Computed values

Formula  Symmetry  System  Theory  Remark  Result
ThOHBr  R-3m  -  r2SCAN+D4  without LO-TO splitting  highest Γ-point phonon frequency 1290 cm⁻¹
L12 PtNi3  Pm-3m  +1.5% biaxial strain in the (001) plane  MEAM (force field)  -  strain energy per atom 4.163 meV atom⁻¹; avg. in-plane stress (+ = tension) 3.650 GPa